Simulation summary

Within r2SCAN meta-GGA, an O atom (bonded to 1 In, 2 Ga and 1 Zn; to 2 Ga and 1 Zn without the defect; 3.67 Å from the defect) at an O vacancy holding two H (charge 0; as two H on metals; the missing O was bonded to 2 In, 1 Ga and 1 Zn; nearest metals In at 1.6 Å, Ga at 1.8 Å, Zn at 2.7 Å, In at 3.3 Å and Ga at 3.8 Å) in amorphous 1:3:2 indium-gallium-zinc oxide (remark: not checked against measurements; a learned potential made the glass; the structure isn't a minimum in HSE06; includes a lasting rearrangement of the glass; with the core hole its sign may differ) is found to have an initial-state O 1s core-level shift (CLS) from the mean O binding energy in the defect-free film of 0.53 eV and a change in the atom's initial-state O 1s binding energy on introducing the defect of 0.48 eV. The reaction HfCp(NMe2)3 → Hf(C5H5)(NMe2)2* + NMe2* (opening one of the surface's Si-N bonds; HfCp(NMe2)3 = (cyclopentadienyl)tris(dimethylamido)hafnium) on amorphous Si3N4 with 4.3 F and 4.3 NH per nm² (1.16 nm² cell, gas at 10 Pa) was studied in transition-state theory on r2SCAN+rVV10 (remark: this method missed its lab check on sticking probabilities; a higher saddle may lie on the way; crowded by its periodic images; its edge-sharing tetrahedra may be unusually reactive; one patch of a glass that a learned potential made; the adsorbed molecule has a nearly broken bond; the product can fall back, so it assumes a further step that takes 1 s; the saddle covers only part of the step; the slab has a lower form; with estimated vibrations), where its log10(r_net / s⁻¹) per site at 150 °C, competing reactions neglected equals -6.9, its log10(r_net / s⁻¹) per site at 250 °C, competing reactions neglected equals -9.2, its log10(r_net / s⁻¹) per site at 350 °C, competing reactions neglected equals -10.8 and its log10(r_net / s⁻¹) per site at 450 °C, competing reactions neglected equals -11.9. the dissociation of GeFBr2⁻ into GeBr2⁻ and F in the gas phase was studied in ωB97M-V//ωB97X-D3(BJ) (remark: not checked against measurements), where its D(0 K) equals 5.48 eV. Within scalar-relativistic ωB97M-V, an isolated pair of neutral Tc and I atoms (lowest electronic state found, classical scattering by the repulsive part of the potential, by centre-of-mass energy) (remark: not checked against measurements) is found to have a momentum-transfer cross section at 100 eV of 5.57 Å², a momentum-transfer cross section at 300 eV of 3.55 Å², a momentum-transfer cross section at 1000 eV of 1.95 Å² and a momentum-transfer cross section at 3000 eV of 1.06 Å². Within harmonic transition-state theory on r2SCAN+rVV10//rev-vdW-DF2, splitting of chemisorbed SiHF into adsorbed SiH and a fluorine adatom on Si-terminated MoSi2(112) with the tetragonal structure (remark: the same calculation in rev-vdW-DF2 missed its lab check on barriers; the surface itself rearranges) is found to have a log₁₀ of the forward rate constant k_f (s⁻¹) at 200 °C of 6.4, a log₁₀ of the forward rate constant k_f (s⁻¹) at 300 °C of 7.5, a log₁₀ of the forward rate constant k_f (s⁻¹) at 400 °C of 8.2 and a log10 of the site-normalized backward rate constant in s⁻¹ at unit coverages, 300 °C of 3.9. lone Y atom on a substrate-free pristine 1T-PtSe2 single layer (saddle-point geometry for through-sheet diffusion) was studied in r2SCAN+rVV10 (remark: the spin state depends on the k-mesh), where its Hirshfeld magnetic moment of Y equals 0.01 μB and its total magnetic moment equals 1 μB. An In atom (bonded to 6 O; 2.99 Å from the defect) at interstitial H (charge -1; as a hydroxyl; nearest metals Ga at 2.2 Å, Zn at 2.3 Å, Ga at 2.7 Å, Ga at 2.7 Å and In at 3.0 Å) in am-InGaZnO4 was studied in r2SCAN meta-GGA (remark: such values missed their lab check, which had only other elements; a learned potential made the glass; metals trap two of the electrons, and in HSE06 such forms are almost never as stable as charge +1), where its ¹¹⁵In quadrupolar coupling constant C_Q equals 331 MHz and its η (EFG) equals 0.89. Si2Cl6 adsorbed on bare Cu(111) (0.88 nm² cell) was studied in RPBE//r2SCAN+rVV10 (remark: not checked against measurements; a lower, reacted state exists), where its adsorption energy for molecular (undissociated) adsorption, negative if favorable equals 0.62 eV. rutile TiO2 with 2 Ga for Ti and 1 O vacancy in 12 formula units (lowest arrangement found, stress-free, space group Pmm2, the ideal rutile cell's axes a ≤ b) was studied in DFT-LDA (remark: the same calculation in r2SCAN+rVV10 missed its lab check; the cell is polar, so this may be a frozen ferroelectric's response; undoped rutile TiO2 comes out much too soft), where its wavenumber of the soft transverse optical phonon polarised along a equals 66 cm-1, its soft-mode wavenumber along b equals 66 cm-1, its polar soft-mode frequency ω_SM along c equals 66 cm-1, its fractional soft-mode contribution to ε_ion along a equals 0.22, its fraction of the b-axis ionic permittivity due to the soft mode equals 0.22 and its soft-mode fraction of the ionic dielectric constant along c equals 0.68. Within r2SCAN meta-GGA, interstitial N in monoclinic HfO2 (P21/c) (charge -1, at a 3-fold site of O, C1 symmetry, local vibrational mode: the only one, mainly a stretch of O-N) (remark: the structure may be metastable in r2SCAN) is found to have a fraction of the mode's kinetic energy localized on the defect's N atom of 0.52 and a squared amplitude of the normalised mass-weighted eigenvector on one O atom at a distance of 1.50 Å from the defect N of 0.46. Within PBE0-D3(BJ)/SMD//B3LYP-D4 with no outer waters, the displacement of H2O from [TiF4(H2O)2]⁻ by F⁻ to form [TiF5(H2O)]²⁻ in water (remark: the same calculation in ωB97M-V/SMD missed its lab check; the method's mean absolute error on like measurements is 8.8 log units) is found to have a base-10 logarithm of the binding constant K at 25 °C of 8.7. the gas-phase reaction Co(CO)2(NO)(NMe3) → Co(CO)2(NO) + NMe3 was studied in PBE0-D3(BJ) (remark: this method missed its lab check), where its bond-breaking enthalpy at 298 K equals 105.8 kJ mol⁻¹ and its reaction entropy at 298 K and 1 bar equals 175 J/(mol K). rhombohedral NiTe (nickel monotelluride) (R-3m) (relaxed using the r2SCAN functional) was studied in LAK (remark: without dispersion, so weakly bound layers or chains may lie too far apart), where its Sharvin conductance per unit area through the (0001) plane equals 0.469 ×10¹⁵ S/m², its Sharvin conductance per unit area through the (10-10) plane equals 0.696 ×10¹⁵ S/m², its Sharvin conductance per unit area through the (11-20) plane equals 0.683 ×10¹⁵ S/m² and its Sharvin conductance per unit area through the (10-11) plane equals 0.686 ×10¹⁵ S/m². vacancy-compensated, anion-doped Pca2₁ Hf0.5Zr0.5O2 with N on 3.12% of anion sites and 1.56% of O sites empty (zero stress, one Hf16Zr16O61N2 special quasirandom structure (SQS)) was studied in r2SCAN+rVV10 (remark: not checked against measurements), where its a-axis length equals 5.247 Å, its lattice parameter b equals 5.042 Å and its cell length c equals 5.082 Å. An O atom (neighbours Ga at 1.85 Å (which has 5 O), In at 2.03 Å (4 O), In at 2.14 Å (6 O)) in amorphous In-Ga-Zn oxide (In:Ga:Zn = 4:1:1) (defect-free, quenched sample 2, 1 eV broadening, energy scale calibrated to ZnO's measured peak) was studied in r2SCAN with half a core hole (remark: such values missed their lab check; a learned potential made the glass), where its O K-edge absorption threshold (taken at a cross-section of 0.25 Mb) equals 531.87 eV, its center of mass of the O K-edge XAS spectrum between 528 and 548 eV equals 538.70 eV, its O K-edge XAS peak position (1st of 3 peaks) equals 534.6 eV, its E_peak (O K-edge XAS, 2nd of 3 peaks) equals 537.8 eV and its photon energy at the 3rd of 3 O K-edge absorption maxima equals 539.8 eV. the gas-phase reaction Sn(NH2)2(NMe2)2 → Sn(NH2)(NMe2)2 + NH2 was studied in a collision-limit estimate on ωB97M(2)//PBE0-D3(BJ) (remark: not checked against measurements), where its upper bound on log10(k∞/s⁻¹) at 200 °C equals -14.8, its upper bound on log10(k∞/s⁻¹) at 300 °C equals -9.0 and its upper bound on log10(k∞/s⁻¹) at 400 °C equals -4.9. rutile-phase TiO2 doped substitutionally with 1 Al in place of Ti and interstitially with 1 H per 8 formula units (pseudomorphic (110) film on IrO2, lowest-energy arrangement identified, space group P1, parent rutile axes, a ≤ b, single-domain constant-strain response at 0 K) was studied in DFT-LDA (remark: the same calculation in r2SCAN+rVV10 missed its lab check; the cell is polar, so this may be a frozen ferroelectric's response; undoped rutile TiO2 comes out much too soft), where its out-of-plane differential permittivity averaged over fields from −1 to +1 MV/cm equals 75.5, its out-of-plane induced polarization at 1 MV/cm (stiffer sense) equals 6.14 μC cm⁻² and its out-of-plane W_st at 1 MV/cm (stiffer field polarity) equals 3.02 J/cm³. An In atom (bonded to 6 O at 2.11 to 2.23 Å) in amorphous 3:1:1 indium-gallium-zinc oxide (melt-quench model no. 4, without defects) was studied in LAK on r2SCAN geometries (remark: such values missed their lab check, which had only other elements; a learned potential made the glass), where its ¹¹⁵In quadrupolar coupling constant C_Q equals 168 MHz. Within RPBE//rev-vdW-DF2, the reaction MoH2Cp2* → MoHCp2* + H* on Mo(110) precovered with 1.7 (Cp) per nm² (1.75 nm² cell) (remark: the clean surface's value is doubtful) is found to have a transition-state destabilization relative to the clean surface, both energies referenced to the gas (positive = less stable) of 0.95 eV. A Ti atom (bonded to 5 N at 2.03 to 2.13 Å and 1 O at 2.14 Å; bonded to the added O; 2.2 Å into the electrode from the electrode's outer plane) at interstitial O (2.3 Å into the electrode from the electrode's outer plane) in a stack of MIM structure with a monoclinic HfO2(010) dielectric, TiN(001) electrodes and 3.7 × 10¹⁴ cm⁻² of excess O was studied in LAK ΔSCF on r2SCAN geometries (remark: atoms' shifts narrowly missed their lab check; one small model of the interface; includes a wider rearrangement of the stack; atoms move off their sites), where its BE(Ti 2p3/2) from the Fermi level after calibration against a single measured line equals 455.09 eV and its Ti 2p core-level shift relative to the mean binding energy inside the defect-free electrode equals 0.25 eV. GeCl4 on the bare (001) surface of TiSi2 in the C54 structure (coverage 0.64 per nm², reacted: split into Ge (on Si) and 4 × Cl (on Ti), 4 Ge-Cl bonds opened) was studied in rev-vdW-DF2 (remark: the thin slab distorts; the surface is metastable, as it has a lower form), where its shortest Cl-Ti bond length between adsorbate and surface equals 2.26 Å. Within harmonic transition-state theory on RPBE//rev-vdW-DF2, ZnF* → Zn* + F* on Ir(111) is found to have a log₁₀ of the forward rate constant k_f (s⁻¹) at 200 °C of 0.5, a log₁₀ of the forward rate constant k_f (s⁻¹) at 300 °C of 2.4, a log₁₀ of the forward rate constant k_f (s⁻¹) at 400 °C of 3.7 and a log10 of the site-normalized backward rate constant in s⁻¹ at unit coverages, 300 °C of 11.9. Within optB88-vdW//r2SCAN+rVV10, the reaction MoCl5 → MoCl4* + Cl* at a full inhibitor layer of (dimethylamino)trimethylsilane (bound by SiMe3(NMe2) → SiC5H14N* + ½ H2; 1.8 per nm²), less one molecule per cell, on clean platinum (111) surface (supercell area of 1.67 nm²) (remark: not checked against measurements; an unconfirmed saddle) is found to have an apparent barrier (transition state vs. separated reactants) of -2.90 eV and a TS energy on the inhibited surface relative to that on the uninhibited surface, each at its best site of -0.55 eV. Within B3LYP-D4/C-PCM, the third intermediate in the aqueous cleavage of the Si-N bond of Si(NH2)2F-NHSiH3 (a cluster model of silicon nitride) by HF with HCl (3 further explicit waters, etchant at 1 mol/L, its parts already together, associative path; at this point: adduct) is found to have a silicon–nitrogen separation along the bond to the leaving group of 1.948 Å, a new Si–O bond length of 1.856 Å and an entering group–reaction centre–leaving group bond angle of 88 degrees.